- gaseous As(SH)2⁻, singlet, anion of: bis(sulfanyl)arsenic: ωB97X-D3(BJ) Hirshfeld charge q(As) -0.38 e, stockholder (Hirshfeld) charge on each SH fragment -0.31 e
- SrTiO3 perovskite with 2 Er on Ti sites and 1 oxygen vacancy per 4 f.u., unstressed, most stable arrangement identified, Pm space group: r2SCAN+rVV10 (remark: not checked against measurements; 4f levels left out) O contribution to the valence band maximum 0.71, Er contribution to the valence band maximum 0.28, normalised weight w_Ti at the conduction band edge 0.56, normalised weight w_O at the conduction band edge 0.24, normalised weight w_Sr at the conduction band edge 0.17
- SnO2:Ce (P42/mnm, 4.17% of the Sn sublattice, [Ce] = 1.1×10²¹ cm⁻³), periodic dopants in charge state q = 0, undoped lattice parameters from r2SCAN, w/o SOC: TASK on r2SCAN geometries (remark: not checked against measurements) E_V(doped) − E_V(undoped) with the host cores aligned -0.011 eV, valence-band-edge spectral weight after doping 98 %, Ce share of the VB edge 0.0 %, ΔE_C on doping (host-core aligned) 0.251 eV, Bloch character retained by the conduction band edge 90 %, fraction of the conduction band edge state on cerium 0.3 %
- gas-phase reaction ReCp(vtms)(CO)2 → ReCp(vtms)(CO) + CO, vtms: vinyltrimethylsilane: a collision-limit estimate on CCSD(T)//PBE0-D3(BJ) (remark: not checked against measurements) upper-bound log10 k(p→∞) at 200 °C, with k in s⁻¹ -5.4, upper-bound log10 k(p→∞) at 300 °C, with k in s⁻¹ -1.4, upper-bound log10 k(p→∞) at 400 °C, with k in s⁻¹ 1.4
- isolated slab with 8 metal-atom layers built from bulk ferroelectric Pca21 HfO2 in the (011) orientation, top and bottom surfaces each with 1 adsorbed NH3 per 37 Å² cell, polar direction c: r2SCAN on r2SCAN+rVV10 geometries (remark: not checked against measurements; includes the effect of the field from its faces' net charge; it may have no barrier to the lower form; only metastable) surface excess energy per unit area relative to the parent crystal and gaseous NH3 at 0 K, averaged over both sides 1.305 J m⁻², excess energy over the bulk monoclinic (P21/c) polymorph and free NH3 molecules at 0 K 439.9 meV per cation
- amorphous In-Ga-Zn oxide (In:Ga:Zn = 2:1:2), In atom (bonded to 6 O; to 5 O without the defect; 3.87 Å from the defect) at interstitial H (charge -1; as H on metal; nearest metals Zn at 1.6 Å, In at 2.1 Å, Zn at 2.5 Å, Ga at 2.5 Å and Zn at 3.2 Å): r2SCAN (remark: not checked against measurements; a learned potential made the glass; usually not the lowest form at this charge; includes a lasting rearrangement of the glass; without the cell's charged background, about 0.2 eV higher per unit of positive charge; with the core hole its sign may differ) initial-state In 1s core-level binding energy shift relative to the In average in the defect-free film -0.24 eV, defect-induced initial-state shift in the In 1s binding energy of the same atom -0.07 eV
- amorphous SiO2 with 4.1 Si-CH3 groups/nm², surface C atom (bonded to 3 H, and to C of the adsorbate; 1.2 Å below the adsorbate-free surface's top heavy atom) beside reacted tBuCOOH (turned into C6H13O2 (with CH3 from the slab, on Si)), surface coverage 0.69 nm⁻²: PBEsol ΔSCF on r2SCAN+rVV10 geometries (remark: its lab check passed, but had no case like this; one small patch, and a learned potential made the glass; other products may be lower) C 1s binding energy (referenced to the vacuum level of the adsorbate-free surface, calibrated to one measured line) 289.35 eV
- a-In–Ga–Zn–O with cation ratio In:Ga:Zn = 4:2:3, Zn atom (with a share of the trapped electrons; neighbours O at 1.98, 2.04 and 2.06 Å; nearest metal In at 2.61 Å; 3.67 Å from the defect) at an O vacancy holding one H (charge -1; as H on metal; the missing O was bonded to 3 In and 1 Zn; nearest metals In at 2.2 Å, In at 2.2 Å, Zn at 2.3 Å, In at 2.3 Å and Ga at 3.2 Å): r2SCAN (remark: a learned potential made the glass; it may ionize in a larger cell; metals trap two of the electrons, and in HSE06 such forms are almost never as stable as charge +1) Δn_s in the atomic sphere relative to the same atom without the defect 0.08
- CoSi2 thermal ALD (Co(acac)2/purge/Si2Cl6/purge/H2/purge) on the Si-terminated (111) surface of CoSi2, doses: 10 Pa for 2 s then 100 Pa for 10 s then 100 Pa for 10 s, with 5 s purges, acac: acetylacetonate: a mean-field microkinetic model on r2SCAN+rVV10//rev-vdW-DF2 (worse than guessing on published processes) (remark: this model missed its lab check; growth from the precursor alone may be false; the model has no sink for the precursor's carbon, so any that stays limits growth; the precursor may be bound too weakly, as this method favours another spin; saturation is unsure, as dense layers rebuild the surface; self-limited growth, off the film's composition, with solid SiO2 favoured) net growth per cycle of cobalt at a deposition temperature of 400 °C 1.8 atoms/nm², net growth per cycle of silicon at a deposition temperature of 400 °C 0.52 atoms/nm²
- TiN (titanium nitride) in Fm-3m, freestanding nanowire (growth direction [110], diameter 0.57 nm), Ti4N4 per period, 8 atoms in total: PBEsol on rescaled r2SCAN geometries smeared DOS at E_F (Fermi level inside the gap) 0.187 states/(eV atom)
- Mo(110)-(2×1)-O (θ = 1/2, 3-fold hollow sites), F atom (bonded to Mo; F-Mo 1.86 Å) of intact adsorbed MoF6, surface coverage 0.89 nm⁻²: RPBE ΔSCF on r2SCAN+rVV10 geometries (remark: its lab check passed, but had no case like this; partly dissociated, with a bond stretched by over 18%; at best metastable, as a reacted form is lower; a bond of the surface opens) F 1s core-level binding energy relative to E_F (calibrated against one experimental peak) 683.60 eV
- C in Fd-3m, substitutional oxygen, net charge -2 e: r2SCAN (remark: such values missed their lab check) initial-state C 1s core-level binding-energy shift relative to the perfect crystal, averaged over 2 atoms 1.4 Å from the defect center -0.22 eV, C 1s binding energy shift from the defect-free crystal in the initial-state approximation, for one atom 2.1 Å from the defect centre (lower value of 2 site types at this distance) -5.28 eV, initial-state C 1s core-level binding energy shift relative to the pristine crystal for an atom 2.1 Å from the defect center (higher value of 2 inequivalent site types at that distance) -5.15 eV, initial-state C 1s core-level binding-energy shift relative to the perfect crystal, averaged over 4 atoms 2.3 Å from the defect center -1.35 eV, initial-state C 1s core-level binding-energy shift relative to the perfect crystal, averaged over 2 atoms 2.5 Å from the defect center -1.15 eV, C 1s BE(defective) − BE(pristine), initial state only, 2-atom mean for the lower-valued of 2 kinds of site at 2.6 Å from the defect centre -1.94 eV